CuRh2Zr (Fm-3m), Li_Cu center, 1 in 8
functional: DFT (r2SCAN)
substitution energy: -0.50 eV

Cu2CdGeSe4 (copper cadmium germanium selenide) (Pc), Ag_Cd center, 1 in 4
functional: DFT-PBEsol
substitution energy: 0.90 eV

Ag2BaSn2 (I4/mmm), Ca_Ba center, 1 in 5
functional: hybrid DFT (HSE06)
substitution energy: 0.76 eV

BaIn9Ir2 (P6/mmm), Co_Ir center, 1 in 4
functional: DFT (r2SCAN)
substitution energy: 1.09 eV

Ba2Sb2Sr (P-3m1), Sn_Sb center, 1 in 12
functional: hybrid DFT (HSE06)
remark: doubtful: it includes the strain energy of another functional's geometry
substitution energy: 1.90 eV

PdPtSi (Pm), Ge_Si center (site 3 of 3), 1 in 12
functional: PET-MAD-S 1.6 (machine-learned potential)
substitution energy: 0.85 eV

In2Pt3 (P6_3/mmc), Al_In center (site 1 of 3), 1 in 16
functional: DFT (r2SCAN)
substitution energy: -0.78 eV

AgIn4Y5 (P4/mmm), Ge_In center (14-fold site), 1 in 16
functional: DFT (r2SCAN)
substitution energy: -0.06 eV

Au3BaSi (P2_1/m), Sn_Si center, 1 in 6
functional: MS-PBEl
remark: doubtful: it includes the strain energy of another functional's geometry
substitution energy: 0.02 eV

Ti3ZnCN (P-3m1), B substituting for C, 1 in 8
functional: DFT (r2SCAN)
substitution energy: 1.55 eV

MgPPt5 (P4/mmm), Pb_Mg center, 1 in 4
functional: SCAN
remark: doubtful: it includes the strain energy of another functional's geometry
substitution energy: 3.05 eV

CrHfN3Ti (Cm), Fe_Ti center (site 1 of 2), 1 in 6
functional: DFT (r2SCAN)
substitution energy: 3.16 eV

YPt2B (P3212), Ni substituting for Pt, 1 in 18
functional: DFT (r2SCAN)
substitution energy: 1.22 eV

Cu2HfIn2Ni2Ti (P-4m2), Sn_In center (site 1 of 2), 1 in 8
functional: DFT (r2SCAN)
substitution energy: -0.17 eV

MnFeSi2 (P4/mmm), Zn substituting for Fe, 1 in 8
functional: DFT-PBEsol
substitution energy: 2.43 eV

BaK2S4Th (P2/m), Sb_S center (next to 2 Ba, 3 K and 1 Th), 1 in 16
functional: r2SCAN+D4
substitution energy: 3.89 eV

AuSbSn (P2_13), Se_Sb center, 1 in 8
functional: PET-OMat-S (machine-learned potential)
substitution energy: -0.29 eV

stannite Cu2GeTe4Zn, Sn_Te center, 1 in 16
functional: vdW-DF-cx
remark: doubtful: it includes the strain energy of another functional's geometry
substitution energy: 1.16 eV

LuNbO8Si2 (I-4), Sb_Si center (site 2 of 2), 1 in 8
functional: DFT (LDA)
remark: doubtful: it includes the strain energy of another functional's geometry
substitution energy: 6.17 eV

AgCrP2S6 (silver chromium thiophosphate) (P2/c), Hg_Ag center, 1 in 4
functional: rVV10
remark: not the ground state
substitution energy: 0.52 eV

Cd3Se2Te (Fdd2), P_Se center (site 2 of 3), 1 in 8
functional: PET-OMat-S (machine-learned potential)
substitution energy: 1.66 eV

Pb4Se2Sn3Te5 (Cm), In_Pb center (site 4 of 4), 1 in 12
functional: vdW-DF3-opt1
substitution energy: 0.42 eV

AuInSn (Cm), Zn_In center (site 2 of 4), 1 in 12
functional: TM
remark: doubtful: it includes the strain energy of another functional's geometry
substitution energy: 0.37 eV

Cd3HgTe4 (Amm2), S_Te center (next to 4 Cd), 1 in 16
functional: mBEEF
remark: doubtful: it includes the strain energy of another functional's geometry
substitution energy: -0.20 eV